{"formula": "trigonal CsAu3O2", "sg": "P-3m1", "xc": "DFT (PBE)", "electron effective mass m* [mₑ]": 1.42}
{"formula": "K3TaNb2O9", "sg": "P4/mmm", "case": "+2.25% shear strain between [001] and [110]", "xc": "DFT (PBEsol)", "electron effective mass m* [mₑ]": 0.39}
{"formula": "trigonal GeSi2", "sg": "P-3m1", "case": "(0001) in-plane biaxial strain of +2%", "xc": "DFT (PBE)", "electron effective mass m* [mₑ]": 0.14}
{"formula": "orthorhombic InAlPAs", "sg": "Pmm2", "case": "-2% axial strain in the [100] direction", "xc": "PBEsol+D3(BJ)", "remark": "doubtful", "electron effective mass m* [mₑ]": 0.29}